Simulation summary

With Stillinger-Weber (force field), we obtain for monoclinic Cd₂ZnS₃ in C2 a mean atomic volume of 23 A^3/atom.

Calculations on a neutral Ge monovacancy (VGe) in tetragonal WGeSi in I4mm (27-atom cell) with DFT (r2SCAN) yield a DOS near EF (about ±0.4 eV) of 0.335 states/eV per atom.

Calculations on the (010) surface of GeSi3C3Sn in Cm (10.3 Å film) with DFT (PBE) (remark: doubtful: it includes the strain energy of another functional's geometry) yield a γ_surf of 1.7 J/m2.

With hybrid DFT (HSE06), we obtain for a zinc-blende ZnS(110) slab in F4̄3m (15.2 Å film) a calculated band-gap energy of 3.6 eV. Measurements on bulk ZnS (zincblende, F-43m) find a band gap of 3.54 eV (300 K, direct).

Calculations on monoclinic CuGaSeTe in Cc with DFT (PBEsol) (remark: doubtful: the gap is so narrow that the bands may be inverted) yield an average electron effective mass of 0.03 m0.

Calculations on Sb at the Se position (SbSe) (next to 2 Mo and 1 W) in a sheet of W₂MoS₄Se₂ (1 in 6) with DFT (PBE) (remark: doubtful) yield an electron work function of 5.7 eV.

Calculations on the (100) surface of FePdNi2 in I4/mmm (7.3 Å film) with DFT (PBEsol) yield an average nearest-neighbor distance of 2.476 Å, a film thickness (nucleus to nucleus) of 5.613 Å and a shortest nearest-neighbor distance of 2.449 Å.

With MS2, we obtain for cubic Zr₄CN₃ in Pm3̄m a DOS near EF (about ±0.4 eV) of 0.275 states/eV per atom.

Calculations on tetragonal IrFe₂Ni in P4/mmm with DFT (PBEsol) yield a lattice constant a of 2.988 Å, a lattice constant c of 5.367 Å, a calculated density of 12.56 g cm⁻³, an average nearest-neighbor distance of 2.474 Å and a mean interatomic distance between iridium and its 10 nearest neighbouring atoms of 2.589 Å.

With r²SCAN+rVV10, we obtain for a hexagonal Mg₂PCl(112̄0) slab in P6̄m2 (11.2 Å film) an ionization potential (IP) of 5.1 eV.

Calculations on a trigonal Cs₅RbCl₆(101̄0) slab in P3̄m1 (12.6 Å film) with DFT (PBEsol) yield an ionization potential (IP) of 5.4 eV.

Calculations on AuCuIn4 in I422 with DFT (PBEsol) yield a calculated band-gap energy of 0.0 eV.

Calculations on the (110) surface of rock-salt PbSe in Fm-3m (13.2 Å film) with hybrid DFT (HSE06) yield an ionization potential (IP) of 5.1 eV.

Calculations on a trigonal InGaAs₂(112̄0) slab in P3m1 (6.3 Å film) with DFT (r2SCAN) yield an electron affinity of 4.3 eV.

With WC, we obtain for an orthorhombic TiMo(010) slab in Cmmm (9.3 Å film) (remark: doubtful: it includes the strain energy of another functional's geometry) a γ_surf of 2.3 J/m2.

With DFT (PBEsol), we obtain for a sheet of Al₂In₃GaSe₆ a calculated band-gap energy of 2.0 eV.